DFT results

amorphous In-Ga-Zn-O (In:Ga:Zn = 2:3:1), O atom (of a hydroxyl; neighbours Ga at 1.89 Å (which has 5 O), In at 2.10 Å (6 O), Zn at 2.27 Å (5 O); H at 0.990 Å; 0.99 Å from the defect) at interstitial H (charge +1; as a hydroxyl; nearest metals Ga at 2.4 Å, Ga at 2.5 Å, Ga at 2.6 Å, In at 2.8 Å and Zn at 2.8 Å) by LAK with a full core hole on r2SCAN geometries (remark: such values missed their lab check; a learned potential made the glass) -> E_onset(with defect) − E_onset(without defect) for the same atom's O K-edge absorption 1.49 eV, O K-edge NEXAFS centroid shift referenced to the same atom without the defect 1.10 eV